DFT results

| compound | system | theory | remark | result |
|---|---|---|---|---|
| initially bare monoclinic ZrO2(-111), after replacing 5.3 O per nm² by 2 Cl each | reaction O(surface) + Cl2(g) → 2 Cl(surface) + 1/2 O2(g), 1.33 nm² cell | rev-vdW-DF2//r²SCAN+rVV10 | not checked against measurements; a rebuilt layer, which a real surface needn't reach | cumulative average reaction energy up to this coverage, starting from zero -0.29 eV |
| initially bare Ag(111), after adsorbing 3.5 Cl per nm² | reaction 1/2 Cl2(g) → Cl(surface), 0.86 nm² cell | r²SCAN+rVV10 | this method missed its lab check | cumulative average reaction energy up to this coverage, starting from zero -2.03 eV; average ΔE of reaction over the coverage range from 1.2 per nm² to the present coverage -2.03 eV |
| initially bare rutile TiO2(110), after replacing 3.5 O per nm² by 2 F each | reaction O(surface) + F2(g) → 2 F(surface) + 1/2 O2(g), 1.15 nm² cell | r²SCAN+rVV10 | not checked against measurements; sensitive to the slab's thickness | cumulative average reaction energy up to this coverage, starting from zero -4.90 eV |
| initially bare TiN(100), after adsorbing 11.2 Br per nm² | reaction Br(g) → Br(surface), 0.71 nm² cell | rev-vdW-DF2//r²SCAN+rVV10 | not checked against measurements; a rebuilt layer, which a real surface needn't reach | cumulative average reaction energy up to this coverage, starting from zero -2.60 eV |
| initially unpassivated, dimerized diamond (100) in the symmetric (2×1) structure, after adsorbing 4.0 hydrogen atoms per nm² | reaction 1/2 H2(g) → H(surface), 1.01 nm² supercell | rev-vdW-DF2//r²SCAN+rVV10 | r2SCAN+rVV10 missed its lab check on metals; r2SCAN+rVV10's magnetism here may be an artefact | cumulative average reaction energy up to this coverage, starting from zero -1.96 eV; average ΔE of reaction over the coverage range from 2.0 per nm² to the present coverage -1.95 eV |
| F-substituted α-MoO₃(010) (initially bare, 10.8 O replaced per nm², 2 F per replaced O) | reaction O(surface) + 2 HF(g) → 2 F(surface) + H2O(g), 1.29 nm² supercell | RPA@PBEsol//r²SCAN+rVV10 | not checked against measurements; a rebuilt layer, which a real surface needn't reach; the slab may be too thin | cumulative average reaction energy up to this coverage, starting from zero -0.13 eV |
| rearranged configuration of F-bearing a-HfO₂ after F-for-O substitution (5.0 O nm⁻², 2 F per O) | reaction O(surface) + 2 HF(g) → 2 F(surface) + H2O(g), 1.20 nm² supercell | RPBE//r²SCAN+rVV10 | not checked against measurements; a rebuilt layer, which a real surface needn't reach; one patch of a glass that a learned potential made | cumulative average reaction energy up to this coverage, starting from zero -1.07 eV; average ΔE of reaction over the coverage range from 3.3 per nm² to the present coverage -0.77 eV |
| rearranged form of α-cristobalite SiO2(101) with NH2, after replacing 2.5 NH2 per nm² by Cl | reaction NH2(surface) + 1/2 Cl2(g) → Cl(surface) + 1/2 N2(g) + H2(g), 1.63 nm² supercell | RPBE//r²SCAN+rVV10 | not checked against measurements; the surface is metastable, as it has a lower form | cumulative average reaction energy up to this coverage, starting from zero -0.46 eV |
| initially pristine wurtzite-phase ZnO (101̄0) after 1 O → 2 Br exchange at 1.5 O per nm² | reaction O(surface) + 2 HBr(g) → 2 Br(surface) + H2O(g), 1.34 nm² supercell | r²SCAN+rVV10 | not checked against measurements | cumulative average reaction energy up to this coverage, starting from zero -2.80 eV; average ΔE of reaction over the coverage range from 0.7 per nm² to the present coverage -2.82 eV |
| (010) surface of NiSi (indexed in Pnma with b as the shortest axis), initially clean, following adsorption of 3.5 chlorine atoms per nm² | reaction Cl(g) → Cl(surface), 1.13 nm² supercell | r²SCAN+rVV10 | not checked against measurements; the starting surface has a lower form | cumulative average reaction energy up to this coverage, starting from zero -3.79 eV |
| NiAl(110) slab, initially bare, with O surface coverage of 8.7 atoms per square nanometre | reaction O(g) → O(surface), 0.92 nm² supercell | r²SCAN+rVV10 | this method missed its lab check; a rebuilt layer, which a real surface needn't reach; r2SCAN+rVV10's magnetism here may be an artefact | cumulative average reaction energy up to this coverage, starting from zero -6.65 eV |
| initially bare Cu(110), after adsorbing 11.2 Cl per nm² | reaction 1/2 Cl2(g) → Cl(surface), 0.72 nm² cell | RPBE//r²SCAN+rVV10 | r2SCAN+rVV10 missed its lab check; a rebuilt layer, which a real surface needn't reach | cumulative average reaction energy up to this coverage, starting from zero -1.18 eV; average ΔE of reaction over the coverage range from 8.4 per nm² to the present coverage -0.30 eV |